DFT results

According to PBEsol, ZrTiVN3 (space group P3m1, #156) (with the lattice vectors of ZrTiNbN3) has an average DOS within approximately ±0.2 eV of the Fermi level of 0.540 states/eV per atom. At the PBEsol level, a free-standing 2D crystal of Hf2ZrS3Se3 (uniaxial ε = +2% along the shortest lattice translation) shows an in-plane lateral strain of -0.393 %. According to PBE, Ti2N (space group R-3m, #166) has a volumetric mass density of 4.829 g/cm^3, a ⟨dNN⟩ of 2.077 Å, a unit cell dimension a of 3.021 Å, a c-axis lattice parameter of 14.32 Å and a mean bond length between the Ti site and its 3 nearest neighbours of 2.077 Å. Measurements on Ti2N (P42/mnm) find a density of 4.91 g/cm³ (X-ray density). At the HSE06 level, a sheet of PbSe (+1% biaxial strain in its plane) shows a calculated Eg of 1.8 eV. According to PET-OMAD-S (machine-learned potential), NiCu2Zn (space group P4/mmm, #123) (under uniaxial strain of +3% in the [001] direction, other dimensions fixed) has a lowest ω_opt(Γ) (< 0 if imaginary) of 153.3 cm-1. At the PBEsol level, HfSi2O6 (space group C222) shows a formation enthalpy of -2.9 eV/atom. According to rev-vdW-DF2, SnGeSSe (space group Pm, #6) (under biaxial strain of +2% in the (001) plane) has a longest Se–neighbour distance in the first coordination sphere of 2.829 Å and a lattice strain perpendicular to the (001) planes of -1.204 %. At the PBE level, Sr3FeWO7 (space group I4mm, #107) shows a volume of 14 Å3/atom.